DFT results

As5Sb3Se12 [Pm] was studied in PET-OMat-S+D3(BJ) (machine-learned potential), where its shear modulus (Hill average) equals 10.31 GPa, its Young's modulus (Hill average) equals 27.47 GPa, its highest zone-centre vibration of the computed cell equals 251.4 cm⁻¹, its energy of mixing from Sb2Se3 and As2Se3 in the Pnma structure equals 12.01 meV/atom and its Poisson's ratio (Hill average) equals 0.333. Within SevenNet-0 (machine-learned potential), Ag3Pt2 [P42/m] is found to have a shear modulus (Hill average) of 25.67 GPa, a Young's modulus (Hill average) of 72.13 GPa, an elastic constant C11 of 155.1 GPa, an elastic constant C12 of 112.5 GPa, an elastic constant C13 of 116.9 GPa and an elastic constant C33 of 137.1 GPa.